P63mc AlN(0001)B on 6H SiC(0001)A, fit 3
functional: r2SCAN+rVV10 with dielectric-dependent hybrid r2SCAN band edges
remark: this method missed its lab check
CBO (AlN relative to SiC): 0.56 eV

Zr3Al3C5(0001)/PrOI(001)
functional: r2SCAN+rVV10
d_min (film–substrate): 3.03 Å
interface dipole Δ: -0.36 eV

Be(0001)/MgB-terminated MgB2(10−14) (aluminium diboride type) stack
functional: r2SCAN+rVV10
reversible work per unit area to separate the interface into two free surfaces: 2.40 J/m2
interfacial work of adhesion (bounded above by 2γ of the metal): 2.40 J/m2
equilibrium contact angle: 78 degrees
metal–substrate distance: 1.55 Å

ErMg(100)/BaSrTi2O6(110) [perovskite (100)] Schottky contact
functional: r2SCAN+rVV10 with HSE06 band edges
remark: this method failed a lab check: a barrier's change between two metals on one substrate; 4f levels left out
electron injection barrier: 0.01 eV
hole injection barrier: 3.29 eV